RbMgHF₂ (space group P4/mmm)
functional: HSE06
calculated minimum direct band gap: 7.15 eV

CuGa5Ti2O12 (space group Pbam)
functional: r2SCAN with independent particles and HSE06's gap, at long wavelengths
static birefringence Δn (IPA): 0.104
static refractive index in the independent-particle approximation: 2.06

KSrSb (space group P4/nmm)
functional: r2SCAN
static relative permittivity: 15.4

Hg2As3I (space group C2/c)
functional: r2SCAN+rVV10
minimum optical phonon frequency at q = 0: 30 cm⁻¹
highest Γ-point phonon frequency including LO–TO splitting: 260 cm⁻¹
mean polar phonon frequency: 62 cm⁻¹

TlInSnTe4 (space group I222)
functional: r2SCAN+rVV10
net spin moment: 0.00 μ_B/atom

NiAs-type cobalt monoantimonide
functional: r2SCAN+rVV10
remark: metallic, and in good metals electrons carry most of the heat
electronic part of the thermal conductivity (WF law, r2SCAN, 300 K): 73.00 W m-1 K-1
Debye average elastic wave velocity (vm): 3.25 km s⁻¹
maximum sound velocity over all directions: 5.54 km s⁻¹
slowest speed of sound in any crystal direction: 2.52 km s⁻¹
characteristic acoustic impedance of the polycrystalline material: 48.5 MRayl
Cahill–Watson–Pohl κL,min at T = 300 K: 0.87 W m-1 K-1

Li₂Cd₂Al (space group R-3m)
functional: r2SCAN
volume per atom: 17.8 A^3/atom

RbPt₂Se₃ (space group R-3m)
functional: r2SCAN, of the electrons alone
n_max − n_min: 1.189
refractive index n: 2.944

TaSeS (space group R3m)
functional: r2SCAN
remark: the magnetic order is undecided
net spin moment: 0.09 μ_B/atom

Mg₃Rh₅Si₂ (space group P4/mbm)
functional: a learned potential, quasi-harmonic to first order, on a structure that the potential relaxed and DFT didn't
αL (directional avg., 300 K, ML potential): 10.7 ×10⁻⁶ K⁻¹
average coefficient of linear thermal expansion between 300 and 1000 K from a machine-learned interatomic potential: 11.4 ×10⁻⁶ K⁻¹
Grüneisen parameter γ at 300 K (MLIP): 1.81
MLIP-predicted isochoric thermal pressure coefficient at 300 K: 4.58 MPa/K
a-axis CTE at 300 K (MLIP): 9.2 ×10⁻⁶ K⁻¹
coefficient of thermal expansion in the b direction at 300 K calculated with a machine learning interatomic potential: 9.2 ×10⁻⁶ K⁻¹

SrIn (space group Pm-3m), wavelength: 532, thickness: 10
functional: PBEsol
chroma in the L*a*b* color space: 3
flat-surface solar absorptance: 34 %
visible light transmission (VLT) at 10 nm film thickness: 28 %
hyperbolic bandwidth: 0.00 eV
difference in reflectivity between polarization directions at a wavelength of 532 nm: 0 points

triclinic MoO₃·H₂O
functional: HSE06
calculated minimum direct band gap: 4.75 eV

CsGeBrCl₂ (space group P3₁)
functional: r2SCAN+rVV10
theoretical density: 3.67 g/cm^3
E_compound − E_competing phases: 3 meV per atom
cohesive energy Ec: 3.27 eV/atom

tetragonal La-1111
functional: r2SCAN
maximum on-site magnetic moment: 2.91 μB
magnetic polarization J: 0.00 T
ferromagnetic stabilization energy relative to the lowest competing magnetic order: -332 meV per magnetic atom
experimental value: ordered moment = 0.63 μB (for Fe, neutron scattering)

KCu2S2 (space group Imm2)
functional: rev-vdW-DF2
volume per atom: 24.4 A^3/atom

RbBe2F5 (space group C2)
functional: r2SCAN, of the electrons alone, at long wavelengths
refractive index n: 1.357
n_max − n_min: 0.007
experimental value: RbBe2F5 (phase not stated): refractive index = 1.332 (mean index)